{"formula": "non-crystalline InGaZnO₄ formed by cooling at 3 kelvin per picosecond", "case": "O atom (neighbours Zn at 1.84 Å (which has 4 O), Zn at 1.91 Å (4 O), In at 2.03 Å (5 O); 2.3 Å from the defect) at an O vacancy holding one H (charge -1; as H on metal; the missing O was bonded to 2 In and 1 Zn; nearest metals In at 1.8 Å, In at 1.8 Å, Zn at 2.0 Å, Ga at 3.0 Å and Ga at 3.4 Å)", "xc": "LAK ΔSCF on r2SCAN geometries", "remark": "not checked against measurements; a learned potential made the glass; metals trap two of the electrons, and in HSE06 such forms are almost never as stable as charge +1; without the cell's charged background, about 0.2 eV higher per unit of positive charge", "O 1s core-level shift (CLS) from the mean O binding energy in the pristine film [eV]": -0.97}